First-principles data

With DFT-HSE06, we obtain for Ir on Y's site in cubic Y2O3 (Ia-3) (on the 8a site with 6 O neighbours at a mean 2.28 Å) (remark: this charge state isn't settled) an Ir–O nearest-neighbour bond length for charge -3 of 1.99 Å, an off-centre displacement of the Ir atom at charge -3 of 1.32 Å, an Ir–O nearest-neighbour bond length for charge -4 of 2.05 Å and an off-centre displacement of the Ir atom at charge -4 of 1.42 Å.

Calculations on Ir on Ge's site in α-quartz GeO2 (P3121) with DD-RSH-CAM (remark: this charge state isn't settled) yield an Ir–O nearest-neighbour bond length for charge 0 of 1.87 Å, an off-centre displacement of the Ir atom at charge 0 of 0.08 Å, an Ir–O nearest-neighbour bond length for charge -1 of 1.95 Å, an off-centre displacement of the Ir atom at charge -1 of 0.10 Å, an Ir–O nearest-neighbour bond length for charge -3 of 1.88 Å and an off-centre displacement of the Ir atom at charge -3 of 0.68 Å.

Calculations on Ir on Pb's site in tetragonal PbTiO3 (P4mm) with DFT-r2SCAN yield an Ir–O nearest-neighbour bond length for charge 0 of 1.97 Å, an off-centre displacement of the Ir atom at charge 0 of 1.45 Å, an Ir–O nearest-neighbour bond length for charge -1 of 2.04 Å and an off-centre displacement of the Ir atom at charge -1 of 1.58 Å.

With DD-RSH-CAM, we obtain for Ir_Mg in magnesium zinc oxide (MgZnO2) (#26) (an ordered alloy) an Ir–O nearest-neighbour bond length for charge +3 of 1.81 Å, an off-centre displacement of the Ir atom at charge +3 of 0.33 Å, an Ir–O nearest-neighbour bond length for charge +2 of 1.92 Å, an off-centre displacement of the Ir atom at charge +2 of 0.35 Å, an Ir–O nearest-neighbour bond length for charge +1 of 2.01 Å and an off-centre displacement of the Ir atom at charge +1 of 0.37 Å.